compound  system  theory  remark  ⟨ICOHP⟩ of intact Ge–Ge back bonds prior to surface modification (lifted surface Ge bearing 2 added Cl) [eV]  ⟨ICOHP⟩ of intact backbonds to Ge after modification (lifted surface Ge bound to 2 added Cl) [eV]
Ge(110), with one H on each top Ge atom, after adsorbing 2.9 HCl per nm²  1.36 nm² cell  r2SCAN+rVV10  a rebuilt layer, which a real surface needn't reach; from a provisional projection  -5.32  -5.41